| Crystal | System | Theory | Remark | Result |
|---|---|---|---|---|
| F-terminated Si(100)-(2×1), one F per dimer atom | etch step (*Ge)(*Si)SiF2 + HF(g) → (*Si)SiF3 + *GeH (HF breaking the Si-Ge back bond; once the site has reacted with 1 F2; Ge in place of one of the site's Si neighbours), simulation cell with a 1.18 nm² cross-section parallel to the surface | transition-state theory on RPBE//r2SCAN+rVV10 | r2SCAN+rVV10 missed its lab check on barriers | log10 of the rate of crossing the barrier in s⁻¹ (from the gas at 1 Torr, per free site, 25 °C) -19.8; log10 of the rate of crossing the barrier in s⁻¹ (from the gas at 1 Torr, per free site, 250 °C) -10.2; log10 of the rate of crossing the barrier in s⁻¹ (from the gas at 1 Torr, per free site, 600 °C) -4.9 |
| a-SiO<sub>2</sub> surface with OH coverage of 4.1 nm⁻² | etch step (*O)SiCl3 + HF(g) → *OH + SiCl3F(g) (HF breaking the last Si-O back bond; once the site has reacted with 2 HCl), Si site with initial bond lengths Si-O 1.61 Å and Si-Cl 2.01, 2.03, 2.04 Å, breaking the 1.61 Å bond, 1.45 nm² cell | transition-state theory on HSE06-D3(BJ)//r2SCAN+rVV10 | r2SCAN+rVV10 missed its lab check on barriers; one patch of a glass that a learned potential made; one site of one small amorphous model; the surface is metastable, as it has a lower form | log10 of the rate of crossing the barrier in s⁻¹ (from the gas at 1 Torr, per free site, 25 °C) -12.2; log10 of the rate of crossing the barrier in s⁻¹ (from the gas at 1 Torr, per free site, 250 °C) -6.0; log10 of the rate of crossing the barrier in s⁻¹ (from the gas at 1 Torr, per free site, 600 °C) -2.6; log10 of the rate constant of crossing the barrier in s⁻¹ (from the adsorbed state, 25 °C) -11.7; log10 of the rate constant of crossing the barrier in s⁻¹ (from the adsorbed state, 250 °C) -1.4; log10 of the rate constant of crossing the barrier in s⁻¹ (from the adsorbed state, 600 °C) 4.1 |